Simulation summary

WC predicts that HfZrCu in I4mm has a formation energy of -0.14 eV per atom.
DFT-HSE06 gives Ta2AgPt5 in P4/mmm a formation energy of -0.69 eV per atom.
r2SCAN+rVV10+SOC predicts that Tl2Pb2S3 in C2/m has a formation energy of -0.51 eV per atom.
r2SCAN+rVV10 predicts that NaCd2GaSe4 in I-4 (remark: doubtful: it includes the strain energy of another functional's geometry) has a formation energy of -0.82 eV per atom.
MACE-MPA-0 (machine-learned potential) predicts that In2PBi in P3m1 has a formation energy of -0.04 eV per atom.
DFT-HSE06 predicts that KInS in Pnma has a formation energy of -0.60 eV per atom.
DFT-r2SCAN predicts that RbTlPb2Cl6 in R3 has a formation energy of -1.52 eV per atom.
DFT-HSE06 predicts that ScZrRuPt in F-43m has a formation energy of -1.00 eV per atom.
SevenNet-l3i5+D3(BJ) (machine-learned potential) predicts that LiSeO3F in C2/m has a formation energy of -1.30 eV per atom.
r2SCAN-L predicts that V3Si5Ge in C2 has a formation energy of -0.28 eV per atom.
DFT-PBEsol gives CdHg4S5 in Imm2 a formation energy of -0.29 eV per atom.
DFT (LDA) predicts that Zn6S3Se2Te in P3m1 (remark: doubtful: it includes the strain energy of another functional's geometry) has a formation energy of -0.69 eV per atom.
optB86b-vdW gives CaThF6 in Fm-3m (remark: doubtful: it includes the strain energy of another functional's geometry) a formation energy of -4.10 eV per atom.
rVV10 gives Ti2PdTe3Se3 in R3 a formation energy of -0.65 eV per atom.
optB86b-vdW gives LaAg3Ga in I4mm (remark: doubtful: it includes the strain energy of another functional's geometry) a formation energy of -0.27 eV per atom.
DFT-PBEsol gives VPtGa in F-43m a formation energy of -0.44 eV per atom.
PBEsol+SOC gives CsMgAgTe2 in I-4m2 (remark: doubtful: it includes the strain energy of another functional's geometry) a formation energy of -0.77 eV per atom.
DFT-r2SCAN gives CaTiPt2In in I-4m2 a formation energy of -0.82 eV per atom.
DFT-r2SCAN predicts that cubic HfV2O7 in Pa-3 has a formation energy of -2.92 eV per atom.
BEEF-vdW predicts that Ag2Al in Cm has a formation energy of -0.02 eV per atom.
AM05 gives Cd3Zn2Se2Te3 in R3m a formation energy of -0.41 eV per atom.
WC gives LaZn2GaAl in Imm2 (remark: doubtful: it includes the strain energy of another functional's geometry) a formation energy of -0.50 eV per atom.
DFT-PBEsol predicts that TiNb2Ru2N5 in P3m1 has a formation energy of -0.51 eV per atom.
DFT-PBEsol predicts that Sr3PBr3 in Pm-3m has a formation energy of -1.92 eV per atom.
DFT-r2SCAN predicts that MgPb3Sn2Te6 in P3m1 has a formation energy of -0.50 eV per atom.
DFT-PBEsol gives LaYO2 in R-3m a formation energy of -2.92 eV per atom.
DFT (LDA) predicts that ZrAuAl in P-6m2 has a formation energy of -0.68 eV per atom.
DFT-HSE06 predicts that RbLiSeO4 in F-43m has a formation energy of -1.48 eV per atom.
DFT-PBEsol gives Y3CuZrS7 in P6_3mc a formation energy of -1.74 eV per atom.
PET-OMat-S (machine-learned potential) predicts that Ru6ZnSi in P4/mmm has a formation energy of 0.04 eV per atom.
DFT-r2SCAN predicts that NiPdAu2Sn8 in I4/mmm has a formation energy of -0.12 eV per atom.
DFT-PBEsol gives Al2SiSe in I-42d a formation energy of -0.26 eV per atom.